Simulation summary

- lithium hafnium fluoride (Li$_2$HfF$_6$) (P-31m, #162), at p = 3 GPa: QSGW (remark: doubtful: the step to a band edge, which was taken from another method's bands, may not hold here) calculated smallest direct gap 13.97 eV